FeRuBi2O6 (P4/mmm, No. 123) by LDA → net magnetic moment 0.52 μB per atom
α-VSr2O4 (I4/mmm, No. 139), (100) plane strained biaxially by -1.5% by LAK → net magnetic moment 0.14 μB per atom
MnNaRbH6 (F-43m, No. 216), using the KNaMnH6 cell parameters by PBEsol → net magnetic moment 0.33 μB per atom
CuAgIrBr6 (R3), +2.4% biaxial strain in the (0001) plane, other dimensions held by optPBE-vdW (remark: doubtful: the smearing may have much effect on the result) → net magnetic moment 0.10 μB per atom
Al2Co3Si (P4/mmm, No. 123), FM spin arrangement by PBEsol+SOC → net magnetic moment 0.19 μB per atom
FeMnTi2 (Fm-3m, No. 225) by HISS → net magnetic moment 0.03 μB per atom
CoCu (R-3m), at 10 GPa by r2SCAN+SOC → net magnetic moment 0.87 μB per atom
Ru5Cr3B2 (P4/mbm, No. 127) by PBE → net magnetic moment 0.42 μB per atom